Calculated properties

crystal & space group & system & functional & frequency below which heat is carried (50%) [cm-1] & frequency below which heat is carried (90%) [cm-1] \\
\hline
radium magnesium molybdenum oxide Ra$_{2}$MgMoO$_{6}$ & No. 225 & temp. 300 K & r2SCAN & 60 & 235 \\
LaInS3 & P21/m & at 600 K & r2SCAN+rVV10 & 37 & 125 \\
strontium magnesium iron hydride SrMg$_{2}$FeH$_{8}$ & No. 164 & temp. 300 K & r2SCAN & 81 & 219 \\
gadolinium fluoride GdF$_{3}$ & No. 62 & temp. 300 K & r2SCAN & 59 & 182 \\